| crystal | space group | case | theory | remark | axial ⁹¹Zr hyperfine coupling b (A∥ = a + 2b) [MHz] |
|---|---|---|---|---|---|
| monoclinic zirconia | P2_1/c, monoclinic | F-on-O substitution next to an Y-on-Zr substitution, charge +1, spin 1/2, on the O site with 3 Zr at a mean 2.09 Å, about C1 symmetry, nucleus: Zr with 7 O at 2.05 to 2.28 Å, 2.18 Å from the atom with the most spin | r2SCAN on HSE06 geometries | the isotropic part lacks core polarization; in a test radical the isotropic part was over 25% off the all-electron value | 0.53 |